orthorhombic Mg3FeO4 (Fmmm) was studied in r2SCAN+U, where its electron density-of-states effective mass equals 0.91 m_e, its effective density of states at the conduction band edge at 300 K equals 2.2e+19 cm^-3, its separation between the lowest conduction band and the next one of the same spin equals 0.07 eV, its hole effective mass mp* equals 6.7 m_e, its valence band DOS mass equals 6.1 m_e and its effective density of states at the valence band edge at 300 K equals 3.8e+20 cm^-3.

Within r2SCAN+rVV10, triclinic C14H8Cl4N2OS (P-1) is found to have an energy separation ΔE to the next valence band of 0.05 eV.

Within r2SCAN+rVV10, CaInSnBi (Pmmm) is found to have a centroid of the occupied Sn 5p PDOS (EF = 0) of -2.70 eV, a Bi 6s orbital occupancy per atom of 1.8, a centroid of the occupied Bi 6s PDOS (EF = 0) of -10.98 eV, a Bi 6p orbital occupancy per atom of 3.5 and a centroid of the occupied Bi 6p PDOS (EF = 0) of -2.76 eV.

tetragonal Hf2NbTe (P4/mmm) was studied in r2SCAN meta-GGA, where its N(EF) with SOC equals 0.65 per eV per atom.

Within r2SCAN+U, tetragonal Cs3MnF7 (P4/mbm) is found to have a spontaneous magnetization of 0.16 T.

Pr2CoPtO6 (P21/c) was studied in HSE06 hybrid DFT (remark: 4f levels left out), where its computed minimum vertical gap between the valence and conduction bands equals 3.42 eV and its computed Eg (with SOC) equals 3.25 eV.

Within r2SCAN+rVV10, tetragonal La5ZnSe4 (I4/m) is found to have a DOS at EF of 0.49 per eV per atom.

monoclinic Sr3Si4P6 (P2_1/m) was studied in r2SCAN shifted to the HSE06 gap, where its n(0) equals 2.92, its ε_inf equals 8.51, its refractive index at a wavelength of 589 nm equals 3.30, its static electronic birefringence equals 0.158, its birefringence at a wavelength of 589 nm equals 0.229 and its photon energy hν at the 1 per micron onset of direct absorption equals 2.19 eV.